{"compound": "one additional Co atom in an amorphous SiO2 network carrying one OH group per six Si atoms", "system": "charge +3, mean over cells' lowest sites", "method": "DFT-r2SCAN", "remark": "the glass is a bond-switching model; charge or spin leaves the guest in some cells", "Bader charge of Co [e]": 1.64, "net spin moment [μB]": 4}
{"compound": "uncovered (0001) face of cobalt", "system": "surface Co atom (bonded to H and 9 Co; level with the adsorbate-free surface's top heavy atom; one of 2 alike) beside the adsorbed product of the step NH3 → NH2* + H* (NH3 dissociates at a bond to H), coverage 1.19 per nm²", "method": "r²SCAN on r²SCAN+rVV10 geometries", "remark": "the product may have lower forms", "Bader charge of Co (ground state) [e]": 0.06, "Bader charge of Co (with the core hole, counting its charge) [e]": -0.06, "local spin moment of Co (ground state) [μB]": 1.83, "local spin moment of Co (with the core hole) [μB]": 0.48}